DFT results

GGA-PBEsol predicts that Ta3Nb4 (space group I4/mmm) (-1.5% biaxial strain in the (110) plane) has an atomic volume of 17.4 Å³ per atom.
PET-OMAD-S (machine-learned potential) gives MgCd2C3N6 (space group C2/m) a direction-averaged lattice contribution to the thermal conductivity at 300 K of 4.671 W/m·K and a Tr(κ_L)/3 at 300 K with zero isotopic mass variance of 4.699 W/m·K.
revPBE0 predicts that NbRuBi (space group F-43m) has a theoretical E_g of 1.72 eV.
AK13 predicts that Cs₃RbAuI₂Cl (space group Pm) has a mean clamped-ion dielectric constant of 2.481 and a mean long-wavelength refractive index of 1.575.
HSE06 hybrid DFT predicts that Ti₄AgAl₃ (space group I4/mmm) has a heat of formation of -0.30 eV atom⁻¹.
GW (G0W0 from r²SCAN) predicts that potassium fluoroselenite (space group P2₁/m) (+1.6% strain applied along the [100] axis) has a theoretical E_g of 7.13 eV.
HSE06 hybrid DFT predicts that Ti₂NbAl₅ (space group I4/mmm) has a density of states within about 0.2 eV of the Fermi energy of 0.390 states/eV per atom.
GGA-PBEsol predicts that Ti2HfCN2 (space group Imm2) has a density of states within about 0.2 eV of the Fermi energy of 0.359 states/eV per atom, a VRH shear modulus G of 188.2 GPa, a Hill Young's modulus E_H of 459.8 GPa, an isotropically averaged Drude plasma energy of 6.215 eV, a ρ × λ (directional average) of 8.548 10⁻¹⁶ Ω m² and a ν_H of 0.221.
r2SCAN meta-GGA predicts that chalcopyrite magnesium silicon arsenide (+3% equibiaxial strain in (001)) (remark: without LO-TO splitting) has a top zone-centre optical mode of 390 cm^-1.
HSE06 hybrid DFT gives NbAsP (space group P1̄) an atomic volume of 16.9 Å³ per atom.
optB88-vdW predicts that germanium carbide (space group R3m) has a theoretical lowest direct bandgap of 3.309 eV.
evGW@r²SCAN predicts that AgGaSTe (space group Cc) has a theoretical E_g of 1.77 eV.
HSE06 hybrid DFT predicts that MgTiZnPt (space group F4̄3m) has a density of states within about 0.2 eV of the Fermi energy of 0.380 states/eV per atom and an average band velocity magnitude at E_F of 3.456 10⁵ m/s.
HSE06 hybrid DFT predicts that CdI2-type germanium ditelluride (remark: doubtful: it includes the strain energy of another functional's geometry) has a heat of formation of 0.13 eV atom⁻¹.
LAK predicts that ZrNbAl₆ (space group Cmmm) has an atomic volume of 16.8 Å³ per atom.
GGA-PBEsol gives InAl₄P₄Sb (space group R3m) (+3% strain applied along the [112̄0] axis) (remark: without LO-TO splitting) a top zone-centre optical mode of 441 cm^-1.